Calculations on the La_Ba defect (site 1 of 2) in BaBr2 (barium bromide) (space group P31m, trigonal) (1 out of 9) with HSE06 hybrid DFT yield a calculated largest eigenvalue gap in the neighborhood of the Fermi level of 4.656 eV and a calculated energy gap between occupied and unoccupied states of 0.000 eV. Calculations on Zn5CdSe4Te2 (space group P31m, trigonal) with SevenNet-l3i5 (machine-learned potential) yield a B_0 of 50 GPa. Calculations on a (1 1 0) slab of CuHf3C (space group Cmcm, orthorhombic) (12.6 Å thick film) with r2SCAN meta-GGA yield a mean nearest-neighbour distance of 2.307 Å, a film thickness (nucleus to nucleus) of 11.56 Å and a smallest interatomic separation of 2.078 Å. Calculations on the neutral V_P defect (5-fold site) in Ru12Sc2P7 (space group P-6, hexagonal) (42-atom host supercell) with r²SCAN+SOC yield an electronic DOS in a window of about ±0.4 eV centered on the Fermi energy of 0.579 states/eV per atom.